Calculated properties

HSE06 on r²SCAN+rVV10 geometries run on Zn-substituted polar orthorhombic ZrO2 with Zn on 3.12% of cation sites and 1.56% of the O sites vacant to compensate it, (111) film, -2% biaxial strain, Zr31ZnO63 SQS cell, homogeneous polarization switching via Pbcm with O crossing the cation planes (remark: not checked against measurements) finished: switching barrier = 139.9 meV per formula unit
r²SCAN+rVV10 run on initially bare GaAs(110), after adsorbing 5.9 H per nm², 1.35 nm² cell (remark: this method missed its lab check on level shifts) finished: highest occupied level of the slab's upper half (relative to vacuum) = -5.03 eV, lowest unoccupied level of the slab's upper half (relative to vacuum) = -3.57 eV
r²SCAN ΔSCF on r²SCAN+rVV10 geometries run on fluorinated monoclinic HfO2(001), with 7.6 bridging F per nm², C atom (bonded to H and 2 C) of intact adsorbed hexafluoroacetylacetone (enol), coverage 0.95 per nm² (remark: its lab check passed, but had no case like this; one of several forms of this termination; the surface is metastable, as it has a lower form; at best metastable, as a reacted form is lower) finished: core-level C 1s binding energy (from the vacuum level of the adsorbate-free surface, calibrated to one measured line) = 290.04 eV
r²SCAN run on an O vacancy with added H near the interface of Al2O3 on Ge(001), 0.4 Å into the amorphous Al2O3 from interface 1, the upper (001) face of Ge against Al2O3 (remark: one site in one model; shallow levels aren't counted; includes a wider rearrangement of the stack) finished: stable charge across the gap of Ge = 1 e
r²SCAN run on a-InGaZnO4 at a low density of 5.53 g/cm³, In atom (neighbours O at 2.11, 2.14, 2.16, 2.26, 2.27 and 2.35 Å; nearest metal Zn at 3.00 Å; 5.82 Å from the defect) at an O vacancy holding one H (charge 0; as H on metal; the missing O was bonded to 1 Ga and 2 Zn; nearest metals Zn at 1.6 Å, Zn at 1.8 Å, Ga at 2.2 Å, Zn at 3.3 Å and Ga at 3.3 Å) (remark: not checked against measurements; a learned potential made the glass; this method's Ga and In couplings were 30 to 70% too small in two measured radicals; the isotropic part lacks core polarization; this form is never the stable one in HSE06) finished: isotropic ¹¹⁵In hyperfine coupling = 48.9 MHz, principal ¹¹⁵In hyperfine value (smallest in size) = 47.1 MHz, principal ¹¹⁵In hyperfine value (middle in size) = 47.2 MHz, principal ¹¹⁵In hyperfine value (largest in size) = 52.3 MHz
r²SCAN+rVV10 run on a Ga dangling bond (backed by two As and one O) near the interface of Al2O3 on Ga-terminated GaAs(001), 0.8 Å into the GaAs from interface 1, the upper cation-terminated (001) face of GaAs against Al2O3, total charge 0, reaction: among the atoms of Ga-H + H′2, a step that breaks Al-H and H-H and forms Ga-H and H-H (remark: one path at one site in one model; a more direct path may be much lower; the start was held apart, and is no minimum; a doubtful saddle; no saddle lies above both ends; not checked against measurements) finished: forward barrier = 0.00 eV
LC-ωPBE-D3(BJ)/SMD//B3LYP-D4 run on aqueous reaction of H3PO4 with Si(OH)3–NHSiH3 (a molecular model of silicon nitride) to cleave the Si–N linkage, cluster-continuum, 1 added explicit waters, etchant at 1 M, addition–elimination via an adduct (remark: this method missed its lab check; ωB97M-V's Si-N barriers are far below those from measured etch rates) finished: Gibbs energy barrier at 25 °C (largest rise from the reactants or any minimum reached first) = 34.8 kJ/mol, log10 of the Eyring rate per bond in s⁻¹ (25 °C, 1 mol/L of etchant) = 6.7
RPBE//r²SCAN+rVV10 run on α-cristobalite SiO2(101) with 4.9 single silanols per nm², reaction O-SiF3* + H2O → O-SiF2(OH)* + HF (co-reactant's ligand exchange; following O-H* + SiF4 → O-SiF3* + HF; the grafted Si is bonded to one O of the surface), 1.63 nm² cell (remark: not checked against measurements) finished: adsorption energy before reaction (negative if bound) = -0.40 eV, reaction energy (from the separated reactants to the separated products) = 0.30 eV, reaction energy (from the separated reactants to the separated products, at the best site found) = 0.21 eV, reaction energy (from the separated reactants to the adsorbed products, before desorption) = -0.04 eV, desorption energy of the gaseous product = 0.34 eV
G₀W₀@r²SCAN + r²SCAN relaxation energies run on cubic ordered AlSb0.125As0.875 (F-43m, #216), rhodium-for-aluminum substitution, ordered alloy, 16e Wyckoff site, mixed As3Sb1 coordination shell, average bond length 2.49 Å (remark: less sure for a partly filled d or f shell; a charge may not be stable; not converged with the cell's size; not checked against measurements) finished: transition level above valence band (+2/+1) = 0.21 eV
r²SCAN+rVV10//rev-vdW-DF2 run on Rh(acac)3 adsorbed on Rh(211) precovered with 5.6 NH per nm², 1.78 nm² cell, acac: acetylacetonate (remark: the same calculation in rev-vdW-DF2 missed its lab check on clean surfaces; the slab's lower magnetic state isn't used) finished: adsorption energy (negative if bound) = -1.66 eV
RPBE run on single oxygen atom on the (100) face of palladium (remark: the same calculation in r2SCAN+rVV10 missed its lab check on barriers; the slab's magnetism may be an artefact) finished: hopping diffusion barrier in the easiest direction = 0.126 eV
r²SCAN+rVV10 run on Si(110):H, reaction H* + H* → H2(g) (recombinative desorption) at two top atoms that face each other across a trough (Si-H and Si-H), 1.25 nm² surface cell finished: zero-point correction to the activation barrier = -0.10 eV, zero-point correction to the reaction energy (to the separated products) = -0.16 eV
r²SCAN+rVV10 run on fluorinated anatase TiO2(101) slab with 5.2 terminal F nm⁻² and 5.2 bridging F nm⁻², in which 0.9 O nm⁻² have been exchanged, each for 2 F, 1.16 nm² surface cell (remark: a rebuilt layer, which a real surface needn't reach) finished: mean Bader charge before the modification (surface Ti bonded to 1 F of the added atoms) = 2.38 e, mean Bader charge after the modification (surface Ti bonded to 1 F of the added atoms) = 2.37 e, mean length of the intact back bonds to F, O before the modification (surface Ti bonded to 1 F of the added atoms) = 1.944 Å, mean length of the intact back bonds to F, O after the modification (surface Ti bonded to 1 F of the added atoms) = 1.952 Å
r²SCAN with semicore states run on non-crystalline Ga-Zn oxide of metal composition Ga:Zn = 2:1, Zn atom (bonded to 4 O at 1.90 to 1.97 Å), defect-free quenched configuration #8 (remark: such values missed their lab check; a learned potential made the glass) finished: quadrupole coupling C_Q of ⁶⁷Zn = 19.5 MHz
r²SCAN on HSE06 geometries run on HfSiO4 (I41/amd), Mn on Hf's site, charge 0, spin 3/2, about C2v symmetry, nucleus: Hf with 8 O at 2.09 to 2.27 Å, 3.47 Å from the atom with the most spin, mean of 2 alike (remark: hardly checked against measurements for such a metal; the isotropic part lacks core polarization) finished: isotropic ¹⁷⁷Hf hyperfine coupling a = 2.15 MHz, axial ¹⁷⁷Hf hyperfine coupling b (A∥ = a + 2b) = 0.21 MHz
LAK on r²SCAN geometries run on amorphous phase of In-Ga-Zn-O with 1:4:1 cation stoichiometry, Zn atom (bonded to 4 O at 1.88 to 2.10 Å), defect-free quenched configuration #3 (remark: such values missed their lab check; a learned potential made the glass) finished: quadrupole coupling C_Q of ⁶⁷Zn = 23.9 MHz